First-principles data

## wurtzite AlN with Zn on 8.33% of the cation sites and Si on 8.33% of the cation sites, (0001) film at +2% biaxial strain, one quasi-random Al40Zn4Si4N48 cell, single domain
r2SCAN+rVV10 results
remark: this method missed its lab check
d33,f (clamped film, out-of-plane): 5.53 pm/V

## wurtzite AlN alloyed with Mg and Hf at 8.33% and 8.33% of the cation sites, respectively, (0001) film at -2% biaxial strain, one quasi-random Al40Mg4Hf4N48 cell, single domain
r2SCAN meta-GGA results
remark: the same calculation in r2SCAN+rVV10 missed its lab check
d33,f (clamped film, out-of-plane): 3.98 pm/V

## Hf₀.₅Zr₀.₅O₂ (polar orthorhombic Pca2₁) doped with Sr on 3.12% of the cation sublattice and charge-balanced by vacancies on 1.56% of O sites, (111) film at +1% biaxial strain, one quasi-random Zr16Hf15SrO63 cell, single domain, axis 1 the long one and 3 along the polarization as counted from fluorite
r2SCAN meta-GGA results
remark: not checked against measurements
d33,f (clamped film, out-of-plane): -2.28 pm/V

## polar o-phase of ZrO₂ (Pca2₁), (101) film at +1% biaxial strain, single domain, axis 1 the long one and 3 along the polarization as counted from fluorite
DFT-LDA results
remark: not checked against measurements
d33,f (clamped film, out-of-plane): -2.81 pm/V

## wurtzite AlN with Y on 33.3% of the cation sites, (0001) film at 0% biaxial strain, one quasi-random Al32Y16N48 cell, single domain
r2SCAN+rVV10 results
remark: this method missed its lab check
d33,f (clamped film, out-of-plane): 9.25 pm/V

## Sc-doped wurtzite GaN with Sc on 41.7% of cation sites, (0001) film at +3% biaxial strain, one quasi-random Ga28Sc20N48 cell, single domain
r2SCAN+rVV10 results
remark: this method missed its lab check
d33,f (clamped film, out-of-plane): 24.22 pm/V

## Hf₀.₅Zr₀.₅O₂ (polar orthorhombic Pca2₁) doped with Y on 6.25% of the cation sublattice and charge-balanced by vacancies on 1.56% of O sites, (001) film at -3% biaxial strain, one quasi-random Hf15Zr15Y2O63 cell, single domain, axis 1 the long one and 3 along the polarization as counted from fluorite
GGA-PBEsol results
remark: not checked against measurements; functionals disagree widely
d33,f (clamped film, out-of-plane): -1.29 pm/V

## Ga-doped wurtzite Al₀.₇₅Sc₀.₂₅N with Ga on 16.7% of cation sites, (0001) film at -2% biaxial strain, one quasi-random Al28Sc12Ga8N48 cell, single domain
GGA-PBEsol results
remark: the same calculation in r2SCAN+rVV10 missed its lab check
d33,f (clamped film, out-of-plane): 5.14 pm/V

## wurtzite AlN alloyed with Zn and Hf at 8.33% and 8.33% of the cation sites, respectively, (0001) film at +2% biaxial strain, one quasi-random Al40Zn4Hf4N48 cell, single domain
r2SCAN+rVV10 results
remark: this method missed its lab check
d33,f (clamped film, out-of-plane): 8.30 pm/V

## Gd-doped wurtzite GaN with Gd on 8.33% of cation sites, (0001) film at -3% biaxial strain, one quasi-random Ga44Gd4N48 cell, single domain
GGA-PBEsol results
remark: the same calculation in r2SCAN+rVV10 missed its lab check
d33,f (clamped film, out-of-plane): 1.29 pm/V

## ZrO₂ (polar orthorhombic Pca2₁) doped with Be on 3.12% of the cation sublattice and charge-balanced by vacancies on 1.56% of O sites, (001) film at 0% biaxial strain, one quasi-random Zr31BeO63 cell, single domain, axis 1 the long one and 3 along the polarization as counted from fluorite
DFT-LDA results
remark: not checked against measurements
d33,f (clamped film, out-of-plane): -5.89 pm/V

## ZrO₂ (polar orthorhombic Pca2₁) doped with Mg on 6.25% of the cation sublattice and charge-balanced by vacancies on 3.12% of O sites, (001) film at 0% biaxial strain, one quasi-random Zr30Mg2O62 cell, single domain, axis 1 the long one and 3 along the polarization as counted from fluorite
r2SCAN meta-GGA results
remark: not checked against measurements
d33,f (clamped film, out-of-plane): -0.12 pm/V

## ZrO₂ in the polar orthorhombic Pca2_1 structure with Ge replacing 6.25% of the cations, the dopants filling adjacent (001) cation planes of the polar phase in turn, stress-free, Zr30Ge2O64 cell, single domain, axis 1 the long one and 3 along the polarization as counted from fluorite
r2SCAN+rVV10 results
remark: not checked against measurements
thin-film piezoelectric coefficient d33,f along c, substrate-clamped: -5.15 pm/V

## Ce-doped polar orthorhombic ZrO₂ (Pca2₁) with Ce on 12.5% of cation sites, (111) film at -2% biaxial strain, one quasi-random Zr28Ce4O64 cell, single domain, axis 1 the long one and 3 along the polarization as counted from fluorite
r2SCAN+rVV10 results
remark: not checked against measurements
d33,f (clamped film, out-of-plane): -4.89 pm/V

## ZrO₂ (polar orthorhombic Pca2₁) doped with Sr on 3.12% of the cation sublattice and charge-balanced by vacancies on 1.56% of O sites, (111) film at +1% biaxial strain, one quasi-random Zr31SrO63 cell, single domain, axis 1 the long one and 3 along the polarization as counted from fluorite
DFT-LDA results
remark: not checked against measurements
d33,f (clamped film, out-of-plane): -1.38 pm/V

## wurtzite AlN alloyed with Ca and Si at 8.33% and 8.33% of the cation sites, respectively, (0001) film at -1% biaxial strain, one quasi-random Al40Ca4Si4N48 cell, single domain
r2SCAN meta-GGA results
remark: the same calculation in r2SCAN+rVV10 missed its lab check
d33,f (clamped film, out-of-plane): 3.56 pm/V